Calculated properties

At the DFT (r2SCAN) level, cubic AlRu (space group Pm-3m) (in shear on (123) along [11-1], other stresses relaxed) (remark: not checked against measurements; run without spin, though a magnetic state lies lower at the highest stress; in r2SCAN an instability sets in before the peak) shows an engineering shear strain at peak shear stress of 26 %. At the ωB97M-V//ωB97X-D3(BJ) level, the gas-phase dissociative ionization e⁻ + Ge(CH2SiMe3)Cl3 → GeCl3 + CH2SiMe3⁺ (rearranged) + 2 e⁻ (remark: not checked against measurements) shows a thermochemical threshold at 0 K of 9.77 eV. According to r2SCAN+rVV10, O-deficient, Sc-doped monoclinic HfO2 (P21/c), 6.25% of cation sites holding Sc and 1.56% of O sites empty for charge neutrality (clamped to the polar phase's (001) plane at -3% biaxial strain, in its own lowest orientation, one quasi-random Hf30Sc2O63 cell) (remark: not checked against measurements) has a smallest of the three pseudocubic lattice parameters of 4.868 angstrom, an intermediate pseudocubic lattice constant of 5.067 angstrom and a max(a_pc, b_pc, c_pc) of 5.378 angstrom. According to r2SCAN+rVV10, Pca2₁ Hf0.5Zr0.5O2 with 3.12% Ba on cation sites, compensated by vacancies on 1.56% of O sites ((111) film at -3% biaxial strain, one quasi-random Zr16Hf15BaO63 cell, single domain, axis 1 the long one and 3 along the polarization as counted from fluorite) (remark: not checked against measurements) has an elastic constant C44 of 93 GPa, an elastic constant C55 of 100 GPa and an elastic constant C66 of 130 GPa. At the DFT (r2SCAN) level, tetragonal Hf3Sb (space group I-4) (r2SCAN structure) shows a G/A (ballistic) across (001) of 0.210 ×10¹⁵ S/m², a G/A (ballistic) across (100) of 0.131 ×10¹⁵ S/m², a G/A (ballistic) across (110) of 0.135 ×10¹⁵ S/m², a G/A (ballistic) across (101) of 0.200 ×10¹⁵ S/m² and a G/A (ballistic) across (111) of 0.194 ×10¹⁵ S/m². According to RPBE//rev-vdW-DF2, the reaction Cu(acac)2* → Cu(CH3C(O)CHC(CH2)O)(acac)* + H* on Al-terminated θ-CuAl2(001) precovered with 21.9 Cu per nm² (1.83 nm² cell, acac: acetylacetonate) (remark: the surface itself rearranges; the layer rearranges into a lower form than its reference; an adsorbed state may be short-lived; it may split as it lands; counts from the reactant's rearranged layer; the top may be too high, as its layer is in a higher form than the reactant's; the layer is metastable) has a barrier height from the adsorbed reactant to the transition state of 1.47 eV. At the ωB97M-V//ωB97X-D3(BJ) level, the gas-phase electron-impact dissociative ionization OsI3 + e⁻ → I⁺ + OsI2 + 2e⁻ (remark: not checked against measurements; includes a large, rough spin-orbit shift) shows a thermochemical threshold at 0 K of 12.11 eV. At the hybrid DFT (HSE06) level, La on Hf's site next to interstitial H in monoclinic HfO2 (space group P21/c) (charge -1, spin 1/2, about C1 symmetry, nucleus: O with 4 Hf at 2.09 to 2.38 Å, 2.18 Å from the atom with the most spin) (remark: this charge is never the stable one) shows an isotropic ¹⁷O hyperfine constant A_iso of -0.23 MHz, an electron–nuclear dipolar coupling constant T for ¹⁷O (A∥ = A_iso + 2T) of -6.00 MHz, a ¹⁷O quadrupole coupling constant of 0.97 MHz, a quadrupole asymmetry parameter of 0.80, an integrated spin magnetization in the atom's Voronoi volume of 0.077 electrons and a p contribution to the site's PAW-sphere spin magnetisation of 0.013 electrons. At the r2SCAN on HSE06 geometries level, the N interstitial (N_i) in alpha-Al2O3 (space group R-3c) (charge 0, spin 1/2, about C1 symmetry) shows a summed spin population Σρ(Al) of 0.04 electrons, a summed spin population Σρ(N) of 0.47 electrons and a summed spin population Σρ(O) of 0.49 electrons. According to rev-vdW-DF2, HF on N-precovered Ru(0001) (5.9 N/nm²) (1.02 nm² cell) has a Bader charge on the adsorbate (net) of -0.01 e, a change in work function due to adsorption of -0.10 eV and a highest harmonic vibrational frequency of the adsorbate of 3463 1/cm. According to r2SCAN ΔSCF, an O atom (bonded to 1 Ti at 1.92 Å and 3 Hf at 2.19 to 2.43 Å; bonded to the added Ti; 4.2 Å into the monoclinic HfO2(010) from the electrode's outer plane) at Ti on Hf's site (3.2 Å into the monoclinic HfO2(010) from the electrode's outer plane) in a stack of metal-insulator-metal stack of monoclinic (010) HfO2 with (001) TiN electrodes and an additional oxygen dose of 3.7 × 10¹⁴ atoms/cm² (remark: atoms' shifts narrowly missed their lab check; one small model of the interface; the shift's zero is unsure by a few tenths of an eV) has a binding-energy shift of the O 1s photoelectron line from its mean position in defect-free m-HfO2(010) at 3–5.5 Å from the metal of 0.31 eV. According to HISS, an O vacancy in amorphous In-Ga-Zn oxide (In:Ga:Zn = 2:1:3) (mean over sites) (remark: a learned potential made the glass; not checked against measurements) has a lowest single-hop barrier, charge +2, vacancy moving of 0.60 eV. At the LAK on r2SCAN geometries level, a Ga atom (bonded to 4 O; 3.58 Å from the defect) at an O vacancy (charge +2; the missing O was bonded to 1 In, 1 Ga and 1 Zn; nearest metals Ga at 2.0 Å, Zn at 2.1 Å, In at 2.3 Å, Ga at 2.6 Å and Ga at 3.3 Å) in low-density non-crystalline InGaZnO4 (mass density 5.53 g/cm³) (remark: such values missed their lab check; a learned potential made the glass; includes a lasting rearrangement of the glass) shows a ⁷¹Ga NMR quadrupolar coupling parameter C_Q of 22.1 MHz. At the r2SCAN on r2SCAN+rVV10 geometries level, a surface Si atom (bonded to 2 Si, and to Cl and Nb of the adsorbate; 0.2 Å above the adsorbate-free surface's top heavy atom) beside reacted NbCl5 (split into Cl2Nb (on Si) and 3 × Cl (on Si)) on bare Si(100), with buckled dimers (p(2×2)) (coverage 0.85 per nm²) (remark: other products may be lower) shows an atoms-in-molecules (AIM) charge on Si in the ground state of 0.58 e and a Bader charge on core-ionised Si, counting the hole's positive charge of -0.41 e. According to ωB97X-D3(BJ), gaseous NbMe5⁻ (doublet, anion of: pentamethylniobium) has a Nb Hirshfeld charge of 0.64 e, a Hirshfeld charge q of the least positively charged methyl ligand of -0.35 e, a most positive Hirshfeld ligand charge q(CH3) of -0.29 e, a net Hirshfeld spin population at the Nb site of 0.85, a minimum Hirshfeld spin population on a single methyl ligand of 0.02 and a highest Hirshfeld spin population on one methyl ligand of 0.04. According to optB88-vdW//rev-vdW-DF2, CCHCHCCCO on the (111) surface of molybdenum (remark: the same calculation in rev-vdW-DF2 missed its lab check) has an E_f [CH4(g)/H2O(g)/H2(g) reference] of 5.39 eV. According to harmonic transition-state theory on optB88-vdW//rev-vdW-DF2, the reaction Co(tmeda)* → Co(CH3N(CH2)CH2CH2N(CH3)CH3)* + H* on Co/Si-terminated CoSi(100) (tmeda: tetramethylethylenediamine) (remark: the same calculation in rev-vdW-DF2 missed its lab check on barriers) has a base-10 logarithm of the forward reaction rate constant in s⁻¹ at 200 °C of 7.0, a base-10 logarithm of the forward reaction rate constant in s⁻¹ at 300 °C of 7.9, a base-10 logarithm of the forward reaction rate constant in s⁻¹ at 400 °C of 8.6 and a log10 of the reverse reaction rate per site in s⁻¹ at unit coverages and 300 °C of 6.3. At the r2SCAN+rVV10 level, a freestanding (101)-oriented ZrO2 thin film 8 cation layers thick, cut from the ferroelectric orthorhombic Pca2_1 phase (polar axis c, with 1 × (O replaced by N on the positive face and O replaced by F on the negative face) per 37 Å² cell) (remark: not checked against measurements) shows a mean bond length of N bound to 4 cations (inside the film) of 2.11 Å and a mean Bader charge of N bound to 4 cations (inside the film) of -1.61 e. According to r2SCAN + Landauer transport, the W/TaN/W trilayer of bcc W(110) and Ta-terminated rock-salt TaN(111), 3 atomic planes thick (listed from the bottom up, matched at 6:5:6 surface cells, strained by up to 1.3%, each crystal's close-packed rows turned from the last one's by 19° then 19°) (remark: this method missed its lab check on sharp joins of pure metals; an idealized interface) has an ASR (area-specific resistance) of 2.53 fΩ m², a 1 − T̄ (T̄ = mean electron transmission probability) of 67.2 % and a Landauer conductance per unit cross-sectional area of 0.2653 ×10¹⁵ S/m². At the DFT (r2SCAN) level, a Sb substitutional on Se (Sb_Se) in cubic Zn4SeS3 (space group P-43m) (an ordered alloy) shows a Q_Bader(Sb), q = +5 of 1.29 e, a Q_Bader(Sb), q = +1 of -0.14 e and a Q_Bader(Sb), q = -1 of -0.56 e. At the hybrid DFT (HSE06) level, a vacant O site near the interface of SiO2 on Si3N4 (0.4 Å into the amorphous SiO2 from interface 1, at a site bonded to 2 Si, Fermi level at the VBM of amorphous Si3N4, against O2 molecules) (remark: one site in one model; not converged with the cell's size; not checked against measurements) shows a formation energy of the +2 charge state of 5.51 eV. According to hybrid DFT (HSE06), the oxygen vacancy near the interface of nitridation-treated SiO2 on the polar surfaces of 4H-SiC (4.6 Å into the amorphous SiO2 from interface 1, the Si face, (0001), of 4H-SiC against nitrided SiO2, at a site bonded to 2 Si) (remark: one site in one model) has a total spin magnetisation in charge state -1 of 1 Bohr magnetons, a minimum silicon–silicon separation across the vacancy in the -1 charge state of 2.95 angstrom and a largest local magnetic moment by Hirshfeld analysis, on Si, charge state -1 of 0.35 Bohr magnetons. At the ωB97M-V//ωB97X-D3(BJ) level, the gas-phase silylation Ir(Me-amd)(CO)2 + SiH4 → Ir(SiH3)(CO)2 + HMe-amd (HMe-amd: N,N'-dimethylacetamidine, Me-amd: N,N'-dimethylacetamidinate) (remark: not checked against measurements) shows an enthalpy change at 298 K from the separated reactants to the singlet activated complex of step 2 of 2 of 59.0 kJ/mol. According to DFT (PBEsol), charge-compensated Ca-doped tetragonal HfO2 (P42/nmc) with Ca on 3.12% of cation sites and vacancies on 1.56% of O sites (clamped to the polar phase's (111) plane at 0% biaxial strain, in its own lowest orientation, one quasi-random Hf31CaO63 cell) (remark: the same calculation in r2SCAN+rVV10 missed its lab check; the tetragonal cell is distorted, and is tetragonal only on average; linear only in small fields) has an average low-frequency dielectric constant at constant strain of 39.6, a strain-clamped static relative permittivity normal to the film, c axis at about 55° to the normal of 36.3, a smallest principal component of the clamped static dielectric tensor of 22.3, a middle eigenvalue of the static dielectric tensor at fixed strain of 41.9 and a maximum principal value of the clamped static dielectric tensor (constant strain) of 54.5. At the HSE06 on r2SCAN+rVV10 geometries level, layered hexagonal (held flat) AlN with Zn on 25% of the cation sites and Ti on 25% of the cation sites (stress-free, one quasi-random Al24Zn12Ti12N48 cell) (remark: not checked against measurements) shows an E − E_wz of 117.6 meV per formula unit. At the r2SCAN+rVV10 level, the 180° domain wall parallel to (11-20) in Al0.833Y0.167N (wurtzite, P6_3mc) (the armchair inversion boundary, one random arrangement of 240 sites) shows a cell length a (monodomain) of 3.226 angstrom and a unit-cell parameter c in the single-domain state of 5.073 angstrom. At the r2SCAN+rVV10 level, the Ru_5 cluster on the clean wurtzite ZnO(10-10) surface (lowest form found, unreacted with the surface) (remark: this method missed its lab check; rests on an intact structure that is metastable against reacting with the surface) shows an energy released per atom when isolated adatoms aggregate into the cluster (positive if exothermic) of 1.81 eV, an adatom detachment energy (one atom, final state an isolated adatom) of 2.59 eV and a fragmentation energy into adsorbed clusters of 3 and 2 atoms of 2.46 eV. According to RPBE//rev-vdW-DF2, cyclo[C(CH2CH3)(SiI2)CHCHCHCH] adsorbed on Ni-terminated δ-Ni2Si(100) (axes b < a < c) (remark: the same calculation in rev-vdW-DF2 missed its lab check; some starts fell apart, so it may be short-lived) has a formation energy referenced to gas-phase CH4, SiH4, HI and H2 of 5.68 eV. According to DFT (r2SCAN), Li on Ir's site at the intrinsic stacking fault on (111) in Ir (space group Fm-3m) (remark: this method missed its lab check) has a change in fault energy per 1% of sites, estimated for a dilute random solid solution of -26.5 mJ/m². At the r2SCAN+rVV10 level, TiO2 in the α-PbO2 structure with 2 Ti replaced by In and 1 oxygen vacancy in a cell of 8 formula units (lowest arrangement found, stress-free, space group P1) (remark: not checked against measurements; the α-PbO2-type cell is partly reconstructed; the α-PbO2-type cell's phonons weren't tested) shows an average bond length d_av of Ti of 1.924 angstrom, a Ti effective coordination number of 5.2, an average bond length d_av of In of 2.196 angstrom and an In effective coordination number of 6.3. At the DFT (LDA) level, halite-type ZnO with magnesium replacing 66.7% of the host cations (stress-free, one quasi-random Mg32Zn16O48 cell) (remark: not checked against measurements) shows a unit-cell edge length a of 4.179 angstrom. According to DD-PBE0, self-trapped holes (a peroxide at charge +2) in amorphous In-Ga-Zn oxide (In:Ga:Zn = 4:1:1) (on atoms within a few Å of an O site at the top of the valence band, originally bonded to Zn at 2.01 Å, Zn at 2.02 Å, In at 2.13 Å, In at 2.27 Å, Fermi level at the conduction band minimum, against the perfect film) (remark: a learned potential made the glass; not checked against measurements, and a related check on crystals missed; a single hole may be bound too weakly; one site in one model) has an energy required to form the defect in charge state +1 of 1.94 eV.